First-principles data

1. AlAsGaN in #17: PET-OMat-S (machine-learned potential) ΔH_f -0.4 eV atom⁻¹
2. Mg5STe4 in #119: DFT (r2SCAN) electron effective mass m* 0.27 m₀
3. TiSiO4 (titanium orthosilicate) in #216: SevenNet-l3i5 (machine-learned potential) ΔH_f -2.9 eV atom⁻¹
4. SnGe3Si6 in I-4m2, -2% uniaxial strain along [110]: DFT (PBEsol) (remark: without LO-TO splitting) highest optical phonon frequency at Γ 471 cm-1
5. Cs2MgI4 in I4/mmm: DFT (PBEsol) calculated E_g 2.7 eV
6. GeMoSi in #153: MS0 volume per atom 14 Å³/atom
7. La4Y2O9 in P-3m1: MACE-MPA-0 (machine-learned potential) bulk modulus 114 GPa
8. AlSc2Hf in P4/mmm: hybrid DFT (HSE06) lowest optical phonon frequency at Γ (imaginary shown as negative) 121.5 cm-1
9. Cd3S2Te4Zn3 in #156, shear strain of +2.25% between the [1-100] and [0001] directions: rSCAN calculated E_g 0.4 eV
10. NiRuW2 in #123: PBEsol+DMFT largest persistent d-electron local moment in the paramagnet 0.067 Bohr magnetons, max. d-shell μ_inst 1.511 Bohr magnetons, quasiparticle mass enhancement 1.106
11. In2O5Pb3Se in #123: HSE12s volume per atom 17 Å³/atom
12. CdOSc2 in #160: mBEEF (remark: doubtful: it includes the strain energy of another functional's geometry) ΔH_f -1.6 eV atom⁻¹
13. Cu6GaZn in #187: PET-MAD-S 1.6 (machine-learned potential) ΔH_f -0.1 eV atom⁻¹
14. AlTaTi2 in #225: HSE12 calculated E_g 0.0 eV
15. BrGaI2 in #12: DFT-LDA (remark: without LO-TO splitting) highest optical phonon frequency at Γ 276 cm-1
16. AgAs2AuBa2 in #38: hybrid DFT (HSE06) density of states within about 0.4 eV of the Fermi energy 0.029 states/eV per atom